{"formula": "PdNi5Al6", "sg": "No. 12", "case": "(001) face, 6.1-Å-thick slab", "xc": "MACE-MPA-0 (machine-learned potential)", "surface energy σ [J/m2]": 1.5}
{"formula": "SnSSe", "sg": "No. 156", "case": "sheet, layer count 2", "xc": "DFT-LDA", "electron affinity [eV]": 5.7}
{"formula": "InAlSeTe", "sg": "No. 156", "case": "sheet, layer count 2", "xc": "PBE0@PBE", "remark": "doubtful", "valence band maximum below the vacuum level [eV]": 5.4}
{"formula": "monoclinic lanthanum borate", "case": "(010) face, 5.1-Å-thick slab", "xc": "HSE06@PBE", "calculated bandgap energy [eV]": 5.9}
{"formula": "Hf2ZrS4TeSe", "sg": "No. 8", "xc": "PBE+D3(BJ)", "K0 [GPa]": 33}
{"formula": "CoNiAl2", "sg": "P2/m", "xc": "optB88-vdW", "density of states within about 0.4 eV of the Fermi energy [states/eV per atom]": 0.742, "spin polarisation of the electronic states near the Fermi level [%]": -22.94, "largest local spin magnetic moment μ_spin [μB]": 0.505}
{"formula": "Al2PAs", "sg": "No. 8", "case": "substitutional Sn impurity at the As site (Sn(As)) (site 3 of 3), 16.7% Sn substitution", "xc": "RPBE+D3", "calculated HOMO-LUMO energy gap ΔEHL [eV]": 0.000}
{"formula": "Si2CGe", "sg": "P3m1", "case": "neutral Ge vacancy (site 3 of 3), 36-atom cell, from the pure elements", "xc": "DFT-LDA", "remark": "doubtful: it includes the strain energy of another functional's geometry", "energy of formation [eV]": -0.6}
{"formula": "titanium monoboride", "sg": "No. 62", "case": "(001) face, 4.5-Å-thick slab", "xc": "GGA-PBE", "work function Φ [eV]": 3.9}
{"formula": "La4Pt4BiSb3", "sg": "No. 215", "xc": "MACE-MPA-0+D3(BJ) (machine-learned potential)", "enthalpy of formation [eV/atom]": -1.1}
{"formula": "Sb2Se2Te", "sg": "No. 160", "case": "sheet, layer count 2", "xc": "DFT-LDA", "remark": "doubtful", "electron affinity [eV]": 5.5}
{"formula": "Co4Ni2PtCu5", "sg": "No. 25", "xc": "DFT-LDA", "density of states within about 0.4 eV of the Fermi energy [states/eV per atom]": 1.037, "spin polarisation of the electronic states near the Fermi level [%]": -56.69, "largest local spin magnetic moment μ_spin [μB]": 1.717}
{"formula": "W2MoSi6", "sg": "No. 21", "case": "(001) face, 6.6-Å-thick slab", "xc": "AM05", "calculated bandgap energy [eV]": 0.0}
{"formula": "GeSi5C6", "sg": "No. 156", "case": "substitutional P impurity at the C site (P(C)) (site 6 of 6), substituted fraction x = 1/24", "xc": "PBEsol+D3(BJ)", "remark": "doubtful: it includes the strain energy of another functional's geometry", "substitutional energy [eV]": 2.2}
{"formula": "β-yttrium disilicate", "xc": "WC", "remark": "doubtful: it includes the strain energy of another functional's geometry", "enthalpy of formation [eV/atom]": -3.3}
{"formula": "TiTaAl4", "sg": "No. 74", "case": "neutral Al-site vacancy (V(Al)) (site 1 of 4), 24-atom host supercell", "xc": "GGA-PBEsol", "density of states within about 0.4 eV of the Fermi energy [states/eV per atom]": 0.505}
{"formula": "WMoN2", "sg": "No. 156", "xc": "GGA-PBE", "cell parameter a [Å]": 2.937, "unit-cell parameter c [Å]": 19.08}
{"formula": "Cd2ZnTe3", "sg": "I-4m2", "case": "(100) surface, 9.1 Å film", "xc": "GGA-PBE", "valence band maximum below the vacuum level [eV]": 5.3}
{"formula": "Sn4As3P", "sg": "No. 221", "case": "substitutional Sb impurity at the As site (Sb(As)), substituted fraction x = 1/12", "xc": "GGA-PBEsol", "density of states within about 0.4 eV of the Fermi energy [states/eV per atom]": 0.357}
{"formula": "In2GeSiO7", "sg": "No. 8", "case": "substitutional P impurity at the O site (P(O)) (site 1 of 5), substituted fraction x = 1/21", "xc": "r²SCAN", "cell spin magnetic moment [μB]": 1, "largest local spin magnetic moment μ_spin [μB]": 0.358}
{"formula": "Au", "sg": "Fm-3m", "case": "(110) surface, 11.4 Å film", "xc": "DFT-LDA", "average distance from each atom to its closest neighbor [Å]": 2.789, "separation of the film's two opposite outermost atomic planes [Å]": 9.794, "minimum distance between any two atoms [Å]": 2.768}
{"formula": "GaAl5As6", "sg": "No. 25", "case": "substitutional Sn impurity at the As site (Sn(As)) (site 2 of 4), substituted fraction x = 1/12", "xc": "GGA-PBEsol", "substitutional energy [eV]": 1.9}
{"formula": "TaNb2Ru9", "sg": "No. 164", "xc": "MACE-MPA-0 (machine-learned potential)", "volume per atom [Å3/atom]": 15}
{"formula": "Hf2CSn MAX phase", "case": "substitutional Zr impurity at the Hf site (Zr(Hf)), 25% Zr substitution", "xc": "DFT-LDA", "density of states within about 0.4 eV of the Fermi energy [states/eV per atom]": 0.344}